DFT results

Calculations on calcium cadmium bismuth fluoride (CaCdBiF) (space group P4/nmm) with DFT-PBEsol yield a formation energy per atom of -1.61 eV atom⁻¹.
With DFT (LDA), we obtain for Ti7Cu3Al4 (space group P4mm) (remark: doubtful: it includes the strain energy of another functional's geometry) a formation energy per atom of -0.26 eV atom⁻¹.
With PBE+D3(BJ), we obtain for ordered CuBr0.5I0.5 (space group P3m1) (remark: doubtful: it includes the strain energy of another functional's geometry) a formation energy per atom of -0.29 eV atom⁻¹.
Calculations on ZrGeSi2O8 (space group R3m) with DFT-PBE yield a formation energy per atom of -2.57 eV atom⁻¹.
Calculations on Ge2BiSbTe5 (space group R3m) with PET-OMAD-S (machine-learned potential) (remark: doubtful: it includes the strain energy of another functional's geometry) yield a formation energy per atom of -0.12 eV atom⁻¹.
With DFT-PBE, we obtain for α-quartz-type gallium orthoarsenate (space group P3121) (remark: doubtful: it includes the strain energy of another functional's geometry) a formation energy per atom of -1.33 eV atom⁻¹. In the lab, it shows a formation enthalpy of -240.6 kcal/mol (298 K).
Calculations on LiBSeTe (space group Pmm2) with PBE+D3(BJ) (remark: doubtful: it includes the strain energy of another functional's geometry) yield a formation energy per atom of -0.22 eV atom⁻¹.
With PET-OMAD-S+D3(BJ) (machine-learned potential), we obtain for ScSbSe3 (space group R3m) a formation energy per atom of -0.95 eV atom⁻¹.
Calculations on Fe2Co2PdNi intermetallic (space group Cm) with PET-OMat-S (machine-learned potential) yield a formation energy per atom of 0.01 eV atom⁻¹.
Calculations on lanthanum indium scandium oxide (LaInSc2O6) (space group R3) with DFT-PBE (remark: doubtful: it includes the strain energy of another functional's geometry) yield a formation energy per atom of -2.86 eV atom⁻¹.
Calculations on Cu5Sn3 intermetallic (space group P-6m2) with DFT-PBE yield a formation energy per atom of 0.13 eV atom⁻¹.
With SevenNet-0 (machine-learned potential), we obtain for FePtNi2 intermetallic (space group P2/m) a formation energy per atom of -0.04 eV atom⁻¹.
Calculations on hafnium vanadium nitride (HfVN2) (space group P4/mmm) with DFT-PBEsol yield a formation energy per atom of -1.51 eV atom⁻¹.
With DFT-PBEsol, we obtain for a freestanding sheet of ordered Ti0.5Zr0.5BiBr a formation energy per atom of -0.63 eV atom⁻¹.
With DFT-PBEsol, we obtain for Na3InF6 (space group Fm-3m) a formation energy per atom of -2.56 eV atom⁻¹.
With rSCAN, we obtain for BaLu2Ta intermetallic (space group P-6m2) (remark: doubtful: it includes the strain energy of another functional's geometry) a formation energy per atom of 0.51 eV atom⁻¹.